DFT results

The reaction Mo(CO)6 → Mo(CO)5* + CO on TiN(111) slab with F adatoms filling all the positions that would continue the N sublattice (0.93 nm² cell, gas at 10 Pa) was studied in transition-state theory on r2SCAN+rVV10 (remark: this method missed its lab check on sticking probabilities; the saddle may be that of another motion), where its base-10 logarithm of the per-site net rate in s⁻¹ at 150 °C, assuming no competing reactions equals -13.5, its base-10 logarithm of the per-site net rate in s⁻¹ at 250 °C, assuming no competing reactions equals -10.7, its base-10 logarithm of the per-site net rate in s⁻¹ at 350 °C, assuming no competing reactions equals -8.7 and its base-10 logarithm of the per-site net rate in s⁻¹ at 450 °C, assuming no competing reactions equals -7.3.
Within r2SCAN + T-matrix and Boltzmann transport, a B(Sb) center in aluminum antimonide (AlSb) (charge -2, no free-carrier scattering, 1e20 defects/cm³) (remark: this method missed its lab check on dopants that give free carriers; the defect's scattering is probably a little low) is found to have a κL at 200 K of 35.6 W/m-K, a κL at 400 K of 20.7 W/m-K and a κL at 600 K of 14.8 W/m-K.
ε-Au3In (with the a axis shorter than b) was studied in LAK (remark: not checked against measurements), where its resistivity–mean free path product for transport along a, constant-λ approximation equals 8.45 ×10⁻¹⁶ Ω m², its resistivity–mean free path product for transport along b, constant-λ approximation equals 9.27 ×10⁻¹⁶ Ω m², its product of bulk resistivity and electron mean free path for current along c, with constant mean free path equals 10.5 ×10⁻¹⁶ Ω m² and its direction-averaged ρ₀λ product (constant mean free path approximation) equals 9.33 ×10⁻¹⁶ Ω m².
An F atom (in F5W; bonded to W) of the adsorbed product of the step WF6 → WF5* + F* on pristine molybdenum (110) substrate (coverage 0.89 per nm²) was studied in r2SCAN ΔSCF on r2SCAN+rVV10 geometries (remark: its lab check passed, but had no case like this; the product may have lower forms; a charge-transfer final state, so the main line may lie higher), where its F 1s binding energy (referenced to the Fermi level, calibrated to one measured line) equals 683.13 eV.